We ran r²SCAN on the Ti-F pair (Ti on Al's site and F off-centre on a vacant Al site) in Al (Fm-3m) (108-site supercell, 2.12 Å apart, on lattice sites 2.82 Å apart, sharing 2 host neighbours, F beside 2 Al) and found that its change in relaxation volume upon pair formation is 0.1 Å3, its max. displacement of a matrix atom is 0.12 angstrom, its q_Bader(Ti) is 0.98 e, its closest Ti-Al contact is 2.74 angstrom, its displacement of Ti from the ideal lattice site is 0.12 angstrom and its q_Bader(F) is -0.99 e.